Simulation summary

## zinc-blende GaAs (space group F-43m), As on Ga's site next to Te on As's site, charge 0, spin 1/2, about C3v symmetry, nucleus: As with 4 Ga at 2.44 to 2.45 Å, 5.53 Å from the atom with the most spin, mean of 3 alike
HSE06 results
remark: the isotropic part lacks core polarization; in a test radical the isotropic part was over 25% off the all-electron value
isotropic ⁷⁵As hyperfine coupling a: 52.6 MHz
axial ⁷⁵As hyperfine coupling b (A∥ = a + 2b): 3.81 MHz